First-principles data

Crystal, Symmetry, System, Functional, Remark, Result
Sr₂SiO₄, "Fddd, no. 70", -, AM05, -, computed band gap 4.10 eV
Mo₃Rh₂Pt, "P4/mmm, no. 123", -, GGA-PBEsol, without LO-TO splitting, highest zone-center phonon 239 cm-1
α-SnSe, "Pnma, no. 62", +4.5% [010]/[100] shear strain, rVV10, -, lowest optical phonon at the zone centre (negative if imaginary) 23.22 cm⁻¹
InAlPSb, Pmm2, -3% biaxial strain in the (001) plane, LDA, -, "energy relative to the unstrained cell 14.14 meV/atom; mean in-plane stress, positive in tension -2.952 GPa"